CeBC [Cmcm] | r²SCAN | calculated density: 6.62 g/cm^3 | energy relative to the most stable decomposition products: 74 meV atom⁻¹ | cohesion energy: 6.40 eV atom⁻¹ | density of states at the Fermi energy: 0.56 per eV per atom
Be8B2Cl5F17 [Pm] | r²SCAN | energy relative to the most stable decomposition products: 19 meV atom⁻¹
HgCd3O4 (mercury cadmium oxide) [Pmn21], O vacancy defect (Vac_{O}) | a hydrogen-like model (on r2SCAN's band mass) (remark: a hydrogen-like estimate) | HSE06 energy separation between the deepest anion vacancy level and the nearer band edge: 0.01 eV | donor level below the CBM (HSE06): 0.00 eV
HfTa2Co2CuInSn2 [Imm2] | r²SCAN | magnetic moment: 0.0 Bohr magnetons per atom
K2PdSb2 (potassium palladium antimonide) [Cmcm], (021) face | r2SCAN+rVV10 | surface formation energy: 0.5 J/m²
Hf7Pt8AlGe8 (hafnium platinum aluminum germanide) [F-43m] | r²SCAN | ΔE_f: -1.0 eV atom⁻¹
CsRbGdLuO4 [Pmma] | r2SCAN+rVV10 | shear modulus μ: 49 GPa | Young's modulus of elasticity: 124 GPa
Rb2ZnH4 (rubidium zinc hydride) [Pnma] | r²SCAN | magnetic moment: 0.0 Bohr magnetons per atom
RbFeSe2 [C2/c], (010) surface, slab: large | the study of adsorption in HSE06 (starting from r2SCAN+rVV10's structures) | hydrogen adsorption energy calculated with the HSE06 hybrid functional: 0.34 eV
La2UO6 [Fddd] | r²SCAN | volume per atom: 14 Å³ per atom
Tl3ScIn2Se6 (thallium scandium indium selenide) [C2/m] | r2SCAN+rVV10 | compression modulus: 50 GPa
2H-molybdenum disulphide [P63/mmc] | vdW-DF-cx | energy barrier for interlayer sliding: 2.78 meV Å⁻² | interlayer sliding barrier (at the harder gap if there are two): 2.78 meV Å⁻²